Calculated properties

DFT (PBEsol) run on Lu2Si2O7 (C2/m), ε_biax = +1% in the (010) plane finished: electron effective mass = 0.45 m₀
DFT-LDA run on Hg4PbS5 (Imm2) finished: electron effective mass = 0.37 m₀
DFT (PBE) run on Nb2O5 (Cmmm), +1% uniaxial strain along [001] (remark: doubtful) finished: electron effective mass = 0.38 m₀; vs measured: Nb2O5 (α): electron mass = 4 m_e (oxygen-deficient, n-type, Seebeck effect)
PBE+D3 run on SnGe2SiO8 (Immm), +4.5% strain along [001], no Poisson relaxation finished: electron effective mass = 0.23 m₀
AM05 run on Ga3In5Se8 (C2) finished: electron effective mass = 0.33 m₀
DFT-LDA run on SnK2GeCl6 (Pm), ε_biax = +0.75% in the (100) plane finished: electron effective mass = 0.83 m₀
RPBE run on LuGaO3 (Imm2) finished: electron effective mass = 0.33 m₀
DFT (PBEsol) run on Bi2Cd2S4IBr (Cm), ε_biax = +1.2% in the (001) plane finished: electron effective mass = 0.29 m₀
PBE+D3(BJ) run on Al2AsSb (R3m) finished: electron effective mass = 0.10 m₀
DFT (PBE) run on tetragonal TiPbO3, ε_biax = -2% in the (110) plane (remark: doubtful: it relaxed to a cell whose proportions differ from the given one's by over 8%) finished: electron effective mass = 0.90 m₀
RPBE run on TiSiC2 (P3m1), ε_biax = -0.75% in the (0001) plane finished: electron effective mass = 0.27 m₀
DFT-LDA run on Ga2PAs (Cm), ε_biax = -2% in the (100) plane finished: electron effective mass = 0.35 m₀
DFT (PBEsol) run on 2H delafossite CuYO2, under 6 GPa (remark: doubtful) finished: electron effective mass = 0.77 m₀
DFT (PBEsol) run on NbTaK2O6 (R3m), under 4 GPa finished: electron effective mass = 0.42 m₀
DFT (PBEsol) run on Pb3ZrSn2O9 (Pmm2) finished: electron effective mass = 0.39 m₀
DFT (PBEsol) run on Cd4SeTe3 (P-4m2) finished: electron effective mass = 0.05 m₀